Computed values

## Zr$_{2}$ScN$_{3}$ in P$\bar{3}$m1
DFT (r2SCAN) results
net spin moment: 0.00 μB per atom

## BiSe$_{2}$ in C2/m
rev-vdW-DF2 results
net spin moment: 0.00 μB per atom

## orthorhombic perovskite TiMgO$_{3}$ in Pnma
DFT (r2SCAN) results
net spin moment: 0.00 μB per atom

## Mn$_{3}$Ca$_{2}$O$_{8}$ in C2/m
DFT (r2SCAN) results
net spin moment: 0.00 μB per atom